Computed values

crystal & space group & system & theory & remark & enthalpy of formation [eV atom⁻¹] \\
\hline
MgZn5Se4Te2 & P31m & - & SevenNet-l3i5 (machine-learned potential) & - & -0.7 \\
Ag4Co3IrTe8 & R-3m & - & r2SCAN+rVV10 & - & 0.0 \\
CuGa2Te4 & Aem2 & - & PBEsol & - & -0.2 \\
Ti4PtSe10 & P-3m1 & - & rev-vdW-DF2 & - & -1.0 \\
Li4Zn3 & R-3m & started as C2/m & WC & - & -0.2 \\
LaYZn2Ga2 & P-3m1 & - & MS1 & doubtful: it includes the strain energy of another functional's geometry & -0.6 \\
Cs2ReCl6 & Fm-3m & - & r2SCAN & - & -1.6 \\
spinel MgCo2O4 & - & - & OFR2 & doubtful: it includes the strain energy of another functional's geometry & -1.8 \\